Formula & Symmetry & System & Method & Density of states within about 0.4 eV of the Fermi level [states/eV per atom] \\
\hline
Sr$_2$AgGa$_4$Ge$_3$ & C222, orthorhombic & point defect Si$_{Ga}$ (site 2 of 3), 1/12 substitution & optB88-vdW & 0.341 \\